Computed values

Crystal & System & Method & Remark & Result \\
\hline
fluorine-doped silicate glass (SiOF) with 7 at% F (Si$_{36}$F$_{8}$O$_{68}$ supercell) & one HF molecule, at one cell's bottleneck, centred 2.65 Å from the nearest atom of the undisturbed glass, closest contact H to O 2.19 Å & r²SCAN+rVV10 & not checked against measurements; the glass is a bond-switching model; the gas only turns or shifts at the saddle & E$_{TS}$ − E$_{gas}$ for permeation (TS: highest point of the easiest path through the glass, gas: free-gas reference state) -0.26 eV; activation energy for diffusion, from the most stable site to the top of the easiest path through the glass 0.22 eV; zero-point energy correction to the permeation barrier 0.04 eV \\
methyl-terminated OSG (SiCOH) with Me/Si = 1.0 (Si$_{22}$C$_{22}$O$_{33}$H$_{66}$ cell) & one H2 molecule, at one cell's bottleneck, centred 2.02 Å from the nearest atom of the undisturbed glass, closest contact H to H 2.34 Å & r²SCAN+rVV10 & not checked against measurements; the glass is a bond-switching model & E$_{TS}$ − E$_{gas}$ for permeation (TS: highest point of the easiest path through the glass, gas: free-gas reference state) 0.06 eV; activation energy for diffusion, from the most stable site to the top of the easiest path through the glass 0.18 eV; zero-point energy correction to the permeation barrier 0.08 eV \\
SiO$_{2}$ (amorphous, densified) & one NO molecule, at one cell's bottleneck, in a ring of 8 Si and 8 O atoms, centred 2.05 Å from the nearest atom of the undisturbed glass, closest contact O to O 2.46 Å & PBE0-D3(BJ) on r²SCAN+rVV10 geometries & not checked against measurements; the glass is a bond-switching model; the search can miss sites where the gas takes an electron or reacts & E$_{TS}$ − E$_{gas}$ for permeation (TS: highest point of the easiest path through the glass, gas: free-gas reference state) 1.79 eV; activation energy for diffusion, from the most stable site to the top of the easiest path through the glass 1.81 eV \\
vitreous Ta$_{2}$O$_{5}$ & one He atom, at one cell's bottleneck, in a ring of 5 Ta and 5 O atoms, centred 1.8 Å from the nearest atom of the undisturbed glass, closest contact He to O 2.06 Å & rev-vdW-DF2 on r²SCAN+rVV10 geometries & not checked against measurements; a learned potential made the glass; the barrier is only a lower bound for its path & E$_{TS}$ − E$_{gas}$ for permeation (TS: highest point of the easiest path through the glass, gas: free-gas reference state) 1.15 eV; activation energy for diffusion, from the most stable site to the top of the easiest path through the glass 1.09 eV \\
amorphous SiOₓ with x = 1.5 (modelled as Si44O66) & one H2O molecule, at one cell's bottleneck, in a ring of 8 Si and 6 O atoms, centred 2.11 Å from the nearest atom of the undisturbed glass, closest contact H to O 1.64 Å & rev-vdW-DF2 on r²SCAN+rVV10 geometries & not checked against measurements; the glass is a bond-switching model & E$_{TS}$ − E$_{gas}$ for permeation (TS: highest point of the easiest path through the glass, gas: free-gas reference state) 0.60 eV; activation energy for diffusion, from the most stable site to the top of the easiest path through the glass 1.19 eV \\
amorphous sp²-bonded BN & one Xe atom & r²SCAN on r²SCAN+rVV10 geometries & not checked against measurements; the glass is a bond-switching model & median activation energy of permeability for 5 model cells (peak of the lowest-barrier path across the glass, gas-phase reference) 5.23 eV; migration barrier from the lowest-energy site to the highest saddle point on the most favorable path through the glass, median across 5 simulation cells 4.89 eV \\
OSG (SiCOH) with a Si-CH$_{2}$-Si to Si-O-Si ratio of 1:3 (Si$_{32}$C$_{16}$O$_{48}$H$_{32}$ cell) & one CO molecule, at one cell's bottleneck, in a ring of 8 Si, 2 C and 6 O atoms, centred 2.13 Å from the nearest atom of the undisturbed glass, closest contact O to H 2.21 Å & rev-vdW-DF2 on r²SCAN+rVV10 geometries & not checked against measurements; the glass is a bond-switching model & E$_{TS}$ − E$_{gas}$ for permeation (TS: highest point of the easiest path through the glass, gas: free-gas reference state) 0.92 eV; activation energy for diffusion, from the most stable site to the top of the easiest path through the glass 1.23 eV \\
amorphous hydrogenated carbon (a-C:H) containing 36 at.% hydrogen (C$_{96}$H$_{54}$ model) & one CH4 molecule, at one cell's bottleneck, centred 1.65 Å from the nearest atom of the undisturbed glass, closest contact H to H 1.74 Å & rev-vdW-DF2 on r²SCAN+rVV10 geometries & not checked against measurements; the glass is a bond-switching model & E$_{TS}$ − E$_{gas}$ for permeation (TS: highest point of the easiest path through the glass, gas: free-gas reference state) 2.20 eV; activation energy for diffusion, from the most stable site to the top of the easiest path through the glass 2.63 eV \\
vitreous ZrO$_{2}$ & one Ar atom & r²SCAN+rVV10 & not checked against measurements; a learned potential made the glass; in some cells a lower path may be missing, or what the saddle joins is unconfirmed, or the barrier is only a lower bound for its path & median activation energy of permeability for 5 model cells (peak of the lowest-barrier path across the glass, gas-phase reference) 5.27 eV; ZPE-corrected permeation barrier (highest point on the lowest-barrier path through the glass, relative to the free gas, median of 5 cells) 5.31 eV; migration barrier from the lowest-energy site to the highest saddle point on the most favorable path through the glass, median across 5 simulation cells 4.01 eV; zero-point-corrected migration barrier (maximum along the most favorable pathway through the glass, referenced to the deepest site, median of 5 simulation cells) 4.01 eV \\
a-SiN:H with 20 at.% H (Si$_{44}$N$_{62}$H$_{26}$ model) & one Kr atom, at one cell's bottleneck, in a ring of 9 Si and 9 N atoms, centred 1.71 Å from the nearest atom of the undisturbed glass, closest contact Kr to H 2.30 Å & r²SCAN on r²SCAN+rVV10 geometries & not checked against measurements; the glass is a bond-switching model & E$_{TS}$ − E$_{gas}$ for permeation (TS: highest point of the easiest path through the glass, gas: free-gas reference state) 2.47 eV; activation energy for diffusion, from the most stable site to the top of the easiest path through the glass 2.59 eV \\
amorphous Nb2O5 & one Ne atom, at one cell's bottleneck, in a ring of 5 Nb and 5 O atoms, centred 2.02 Å from the nearest atom of the undisturbed glass, closest contact Ne to O 2.32 Å & r²SCAN+rVV10 & not checked against measurements; a learned potential made the glass; the top is approximate, as no saddle converged & E$_{TS}$ − E$_{gas}$ for permeation (TS: highest point of the easiest path through the glass, gas: free-gas reference state) 1.02 eV; activation energy for diffusion, from the most stable site to the top of the easiest path through the glass 1.12 eV; zero-point energy correction to the permeation barrier 0.04 eV \\
Si$_{40}$O$_{40}$N$_{18}$C$_{10}$H$_{14}$ model of amorphous SiOCN with 11 at.% hydrogen & one H2 molecule & r²SCAN+rVV10 & not checked against measurements; the glass is a bond-switching model; in some cells the top is approximate, as no saddle converged, or one of the path's saddles is unconfirmed, so the barrier may be too low & median activation energy of permeability for 5 model cells (peak of the lowest-barrier path across the glass, gas-phase reference) 0.23 eV; ZPE-corrected permeation barrier (highest point on the lowest-barrier path through the glass, relative to the free gas, median of 5 cells) 0.36 eV; migration barrier from the lowest-energy site to the highest saddle point on the most favorable path through the glass, median across 5 simulation cells 0.37 eV; zero-point-corrected migration barrier (maximum along the most favorable pathway through the glass, referenced to the deepest site, median of 5 simulation cells) 0.45 eV \\
a-Si:H with 10 at.% H (H$_{12}$Si$_{108}$ model) & one Ne atom, at one cell's bottleneck, in a ring of 8 Si atoms, centred 2.29 Å from the nearest atom of the undisturbed glass, closest contact Ne to Si 2.47 Å & PBE0-D3(BJ) on r²SCAN+rVV10 geometries & not checked against measurements; a learned potential made the glass & E$_{TS}$ − E$_{gas}$ for permeation (TS: highest point of the easiest path through the glass, gas: free-gas reference state) 2.16 eV; activation energy for diffusion, from the most stable site to the top of the easiest path through the glass 1.81 eV \\
organosilicate glass (SiCOH) with CH3/Si = 1/3 (Si$_{30}$C$_{10}$O$_{55}$H$_{30}$ model) & one triplet O2 molecule, at one cell's bottleneck, centred 1.66 Å from the nearest atom of the undisturbed glass, closest contact O to H 2.32 Å & r²SCAN+rVV10 & not checked against measurements; the glass is a bond-switching model; the search can miss sites where the gas takes an electron or reacts; what the saddle joins is unconfirmed; the top is approximate, as no saddle converged & E$_{TS}$ − E$_{gas}$ for permeation (TS: highest point of the easiest path through the glass, gas: free-gas reference state) 0.25 eV; activation energy for diffusion, from the most stable site to the top of the easiest path through the glass 0.50 eV; zero-point energy correction to the permeation barrier 0.04 eV \\
vitreous AlN & one Ar atom, at one cell's bottleneck, in a ring of 5 Al and 5 N atoms, centred 1.34 Å from the nearest atom of the undisturbed glass, closest contact Ar to Al 2.21 Å & r²SCAN on r²SCAN+rVV10 geometries & not checked against measurements; a learned potential made the glass; bonds of the glass change; a lower path may be missing & E$_{TS}$ − E$_{gas}$ for permeation (TS: highest point of the easiest path through the glass, gas: free-gas reference state) 7.60 eV; activation energy for diffusion, from the most stable site to the top of the easiest path through the glass 5.09 eV \\
vitreous HfO$_{2}$ & one Kr atom & r²SCAN+rVV10 & not checked against measurements; a learned potential made the glass; in some cells the gas only turns or shifts at the saddle, or the barrier is only a lower bound for its path, or a lower path may be missing, or one of the path's saddles is unconfirmed, so the barrier may be too low & median activation energy of permeability for 5 model cells (peak of the lowest-barrier path across the glass, gas-phase reference) 6.42 eV; ZPE-corrected permeation barrier (highest point on the lowest-barrier path through the glass, relative to the free gas, median of 5 cells) 6.45 eV; migration barrier from the lowest-energy site to the highest saddle point on the most favorable path through the glass, median across 5 simulation cells 4.09 eV; zero-point-corrected migration barrier (maximum along the most favorable pathway through the glass, referenced to the deepest site, median of 5 simulation cells) 4.09 eV \\